At the PBEsol (partly with r2SCAN force constants) + T-matrix and Boltzmann transport level, C incorporated on the N sublattice (C$_\text{N}$) in beta-Si$_{3}$N$_{4}$ (N(2c, C₃ axis) site, charge +1, C displaced off the lattice site, without free-carrier scattering, 1e20 cm⁻³ defects, averaged over directions) (remark: the same calculation in r2SCAN missed its lab check on dopants that give free carriers; the defect's scattering is probably a little low; this method makes the pure crystal's conductivity far too high) shows an additional thermal resistivity at 300 K of 2.8 m K/kW.